Crystal & Symmetry & Functional & ΔE$_{f}$ [eV/atom] \\
\hline
Ga$_{4}$Pt$_{2}$Ca & Pnma, #62 & r²SCAN & -0.77 \\
PdNi$_{3}$Ca$_{2}$Ge$_{4}$ & P$\bar{4}$m2, #115 & r²SCAN & -0.57 \\
Y2Ni2Sn & Immm & r²SCAN & -0.58 \\
GaCoTaLi & F$\bar{4}$3m, #216 & r²SCAN & -0.28 \\
AlRu$_{2}$Y$_{2}$ & C2/c, #15 & r²SCAN & -0.50 \\
TcCu$_{2}$CsBr$_{8}$ & C2/m, #12 & r2SCAN+U+rVV10 & -0.75 \\
Cs4NaNp3Se8 & R-3m & r2SCAN+rVV10 & -1.65 \\
zirconium nitride fluoride & R$\bar{3}$m, #166 & r²SCAN & -2.80 \\